DFT results

TaRhCuGa [F-43m], neutral V_Ta, 32-atom cell, from the pure elements by LDA (remark: doubtful: it includes the strain energy of another functional's geometry) → ΔEf 0.47 eV